Calculated properties

[HSE06 on r2SCAN geometries] a-InGaZnO (In:Ga:Zn = 4:1:1), H atom (of a hydroxyl; nearest O at 0.980 and 2.68 Å; its O has In at 2.18 Å (which has 6 O), In at 2.21 Å (6 O)) at interstitial H (charge -1; as a hydroxyl; nearest metals In at 2.3 Å, Zn at 2.4 Å, In at 2.6 Å, In at 2.7 Å and In at 3.4 Å) (remark: such values missed their lab check, which had only other elements; a learned potential made the glass; it may ionize in a larger cell; metals trap two of the electrons, and in HSE06 such forms are almost never as stable as charge +1; includes a lasting rearrangement of the glass): ²H quadrupole coupling constant C_Q = 0.259 MHz, EFG asymmetry parameter η = 0.04
[HSE06 on r2SCAN geometries] amorphous In-Zn oxide (In:Zn = 2:1), H atom (neighbours In at 1.83 Å (which has 5 O), In at 2.14 Å (4 O); nearest O at 2.46 and 2.69 Å) at an O vacancy holding two H (charge +2; as one H on metal and a hydroxyl; the missing O was bonded to 4 In; nearest metals In at 2.1 Å, In at 2.2 Å, In at 2.7 Å, In at 3.1 Å and In at 3.5 Å) (remark: such values missed their lab check, which had only other elements; a learned potential made the glass): ²H quadrupole coupling constant C_Q = 0.054 MHz, EFG asymmetry parameter η = 0.16
[r2SCAN] a-InGaZnO (In:Ga:Zn = 4:2:3), H atom (neighbours In at 1.86 Å (which has 5 O), In at 2.12 Å (5 O); nearest O at 2.44 and 2.62 Å) at interstitial H (charge -1; as H on metal; nearest metals In at 1.9 Å, In at 2.1 Å, In at 3.0 Å, Zn at 3.3 Å and Ga at 3.6 Å) (remark: such values missed their lab check, which had only other elements; a learned potential made the glass; usually not the lowest form at this charge): ²H quadrupole coupling constant C_Q = 0.033 MHz, EFG asymmetry parameter η = 0.83
[HSE06 on r2SCAN geometries] amorphous InGaZnO4, H atom (of a hydroxyl; nearest O at 0.982 and 1.84 Å; its O has Ga at 1.92 Å (which has 4 O), In at 2.21 Å (6 O), Zn at 2.29 Å (5 O)) at interstitial H (charge +1; as a hydroxyl; nearest metals Zn at 2.2 Å, Ga at 2.3 Å, In at 2.4 Å, In at 2.6 Å and Zn at 2.7 Å) (remark: such values missed their lab check, which had only other elements; a learned potential made the glass): ²H quadrupole coupling constant C_Q = 0.240 MHz, EFG asymmetry parameter η = 0.07
[LAK on r2SCAN geometries] amorphous InGaO_x (In/Ga = 2/1), H atom (neighbours In at 1.77 Å (which has 4 O), In at 1.97 Å (5 O); nearest O at 2.50 and 2.76 Å) at an O vacancy holding one H (charge +1; as H on metal; the missing O was bonded to 2 In and 1 Ga; nearest metals In at 1.9 Å, In at 2.1 Å, Ga at 2.6 Å, Ga at 3.1 Å and Ga at 3.3 Å) (remark: such values missed their lab check, which had only other elements; a learned potential made the glass): ²H quadrupole coupling constant C_Q = 0.069 MHz, EFG asymmetry parameter η = 0.32
[r2SCAN] amorphous In-Ga-Zn oxide (In:Ga:Zn = 2:1:3), H atom (neighbours Zn at 1.55 Å (which has 2 O), Zn at 2.04 Å (4 O); nearest O at 2.74 and 2.79 Å) at an O vacancy holding two H (charge 0; as two H on metals; the missing O was bonded to 1 In and 2 Zn; nearest metals Zn at 2.2 Å, In at 2.2 Å, Zn at 2.4 Å, In at 2.9 Å and Zn at 3.2 Å) (remark: such values missed their lab check, which had only other elements; a learned potential made the glass): ²H quadrupole coupling constant C_Q = 0.074 MHz, EFG asymmetry parameter η = 0.18
[r2SCAN] amorphous InZnO_x (In/Zn = 1/1), H atom (of a hydroxyl; nearest O at 0.978 and 1.81 Å; its O has In at 2.12 Å (which has 5 O), In at 2.18 Å (5 O)) at an O vacancy holding two H (charge +2; as one H on metal and a hydroxyl; the missing O was bonded to 3 In and 1 Zn; nearest metals Zn at 1.9 Å, In at 2.2 Å, In at 2.2 Å, In at 2.7 Å and Zn at 3.3 Å) (remark: such values missed their lab check, which had only other elements; a learned potential made the glass; the structure isn't a minimum in HSE06): ²H quadrupole coupling constant C_Q = 0.249 MHz, EFG asymmetry parameter η = 0.07
[r2SCAN] amorphous InGaO_x (In/Ga = 1/5), H atom (neighbours Ga at 1.53 Å (which has 4 O); nearest O at 2.53 and 2.62 Å; H at 2.09 Å) at an O vacancy holding two H (charge 0; as two H on metals; the missing O was bonded to 3 Ga; nearest metals Ga at 2.0 Å, Ga at 2.0 Å, Ga at 2.5 Å, Ga at 3.2 Å and Ga at 3.6 Å) (remark: such values missed their lab check, which had only other elements; a learned potential made the glass): ²H quadrupole coupling constant C_Q = 0.088 MHz, EFG asymmetry parameter η = 0.08
[LAK on r2SCAN geometries] a-InGaZnO (In:Ga:Zn = 2:1:1), H atom (neighbours Ga at 1.57 Å (which has 3 O), In at 2.00 Å (4 O); nearest O at 2.44 and 2.45 Å) at an O vacancy holding two H (charge 0; as two H on metals; the missing O was bonded to 1 In, 1 Ga and 2 Zn; nearest metals In at 1.9 Å, Ga at 2.0 Å, Zn at 2.1 Å, Zn at 2.2 Å and Zn at 3.6 Å) (remark: such values missed their lab check, which had only other elements; a learned potential made the glass): ²H quadrupole coupling constant C_Q = 0.083 MHz, EFG asymmetry parameter η = 0.32
[HSE06 on r2SCAN geometries] a-InGaZnO (In:Ga:Zn = 1:3:6), H atom (neighbours Ga at 1.56 Å (which has 3 O); nearest O at 2.71 and 2.74 Å) at an O vacancy holding one H (charge -1; as H on metal; the missing O was bonded to 1 Ga and 3 Zn; nearest metals Ga at 1.7 Å, Zn at 2.0 Å, Zn at 2.7 Å, Zn at 3.1 Å and Zn at 3.2 Å) (remark: such values missed their lab check, which had only other elements; a learned potential made the glass; it may ionize in a larger cell; metals trap two of the electrons, and in HSE06 such forms are almost never as stable as charge +1): ²H quadrupole coupling constant C_Q = 0.073 MHz, EFG asymmetry parameter η = 0.07
[LAK on r2SCAN geometries] a-InGaZnO (In:Ga:Zn = 3:2:1), H atom (neighbours In at 1.79 Å (which has 4 O), Zn at 1.92 Å (4 O); nearest O at 2.52 and 2.75 Å) at an O vacancy holding two H (charge +2; as one H on metal and a hydroxyl; the missing O was bonded to 2 In and 1 Zn; nearest metals In at 1.9 Å, Zn at 2.3 Å, In at 2.6 Å, Ga at 2.9 Å and Ga at 3.3 Å) (remark: such values missed their lab check, which had only other elements; a learned potential made the glass): ²H quadrupole coupling constant C_Q = 0.068 MHz, EFG asymmetry parameter η = 0.12
[LAK on r2SCAN geometries] amorphous In-Ga-Zn oxide (In:Ga:Zn = 1:2:1), H atom (neighbours Zn at 1.64 Å (which has 3 O), Zn at 1.69 Å (3 O); nearest O at 2.91 and 2.92 Å) at an O vacancy holding two H (charge 0; as two H on metals; the missing O was bonded to 1 Ga and 3 Zn; nearest metals Zn at 1.7 Å, Zn at 1.9 Å, Zn at 1.9 Å, Ga at 2.4 Å and In at 3.5 Å) (remark: such values missed their lab check, which had only other elements; a learned potential made the glass; includes a lasting rearrangement of the glass): ²H quadrupole coupling constant C_Q = 0.062 MHz, EFG asymmetry parameter η = 0.48
[r2SCAN] amorphous In-Ga-Zn oxide (In:Ga:Zn = 3:1:2), H atom (of a hydroxyl; nearest O at 0.978 and 1.82 Å; its O has Zn at 2.00 Å (which has 4 O), In at 2.10 Å (5 O), Zn at 2.47 Å (4 O)) at interstitial H (charge -1; as a hydroxyl; nearest metals In at 2.4 Å, In at 2.5 Å, Ga at 2.6 Å, Zn at 2.7 Å and Zn at 2.8 Å) (remark: such values missed their lab check, which had only other elements; a learned potential made the glass; metals trap two of the electrons, and in HSE06 such forms are almost never as stable as charge +1): ²H quadrupole coupling constant C_Q = 0.248 MHz, EFG asymmetry parameter η = 0.14
[LAK on r2SCAN geometries] amorphous In-Ga-Zn oxide (In:Ga:Zn = 5:1:3), H atom (of a hydroxyl; nearest O at 1.006 and 1.66 Å; its O has Zn at 2.04 Å (which has 4 O), In at 2.17 Å (5 O), In at 2.25 Å (6 O)) at interstitial H (charge -1; as a hydroxyl; nearest metals Zn at 2.7 Å, In at 2.8 Å, In at 2.8 Å, In at 2.8 Å and Zn at 2.9 Å) (remark: such values missed their lab check, which had only other elements; a learned potential made the glass; it may ionize in a larger cell; metals trap two of the electrons, and in HSE06 such forms are almost never as stable as charge +1; includes a lasting rearrangement of the glass): ²H quadrupole coupling constant C_Q = 0.178 MHz, EFG asymmetry parameter η = 0.03
[r2SCAN] a-InGaZnO (In:Ga:Zn = 2:3:1), H atom (neighbours Ga at 1.61 Å (which has 3 O), In at 2.09 Å (5 O); nearest O at 2.68 and 2.69 Å) at an O vacancy holding one H (charge +1; as H on metal; the missing O was bonded to 1 In and 2 Ga; nearest metals Ga at 1.7 Å, In at 2.0 Å, Ga at 2.8 Å, Ga at 2.9 Å and Ga at 3.3 Å) (remark: such values missed their lab check, which had only other elements; a learned potential made the glass): ²H quadrupole coupling constant C_Q = 0.073 MHz, EFG asymmetry parameter η = 0.22
[r2SCAN] amorphous GaZnO_x (Ga/Zn = 2/1), H atom (neighbours Ga at 1.58 Å (which has 3 O), Ga at 1.94 Å (4 O); nearest O at 2.46 and 2.49 Å; H at 2.20 Å) at an O vacancy holding two H (charge 0; as two H on metals; the missing O was bonded to 3 Ga; nearest metals Ga at 1.9 Å, Ga at 2.0 Å, Ga at 2.4 Å, Ga at 3.3 Å and Ga at 3.4 Å) (remark: such values missed their lab check, which had only other elements; a learned potential made the glass): ²H quadrupole coupling constant C_Q = 0.096 MHz, EFG asymmetry parameter η = 0.04